First-principles data

Task: estimate the VASP (PBEsol, Makov-Payne) result for three-coordinated fluorine next to tin and scandium in polar-phase HfO2 with Δμ(O) set to −2 eV.
Answer: depth of the first electron 1.17 eV, relaxation energy of the first electron 1.13 eV, optical depth of the first electron 2.30 eV and binding energy 0.261 eV